Q: What does PBEsol at r2SCAN's lattice give for the complex formed by a substitutional B dopant and a substitutional N dopant in silicon (-1 charge state, C_3v configuration)?
A: The mean distance from N to 3 Si neighbours (for the defect's N, 64-site cell, one k-point) is 1.846 Å and the mean distance from B to 3 Si neighbours (for the defect's B, 64-site cell, one k-point) is 2.014 Å.

Task: estimate the RPBE at r2SCAN's lattice result for the complex formed by Cl replacing C and N replacing C in 4H-silicon carbide in P6<sub>3</sub>mc (4H, q = 0, C1 defect symmetry) (remark: the structure may be metastable in r2SCAN).
Answer: mean distance from N to 3 Si neighbours (for the defect's N) 1.765 Å